Within r2SCAN+rVV10, a C atom (in C4H12NSi; bonded to 3 H and C; one of 3 alike) of the adsorbed product of the step O-H* + SiH2(NHtBu)2 → O-SiH2(NHtBu)* + tBuNH2 on amorphous SiO2 surface at a coverage of 4.1 OH per nm² (surface coverage 0.69 nm⁻²) (remark: one small patch, and a learned potential made the glass; the surface is metastable, as it has a lower form; the product may have lower forms) is found to have a bond length C-H of 1.09 Å, a bond length C-C of 1.52 Å and a height above the adsorbate-free surface's top heavy atom of -0.3 Å.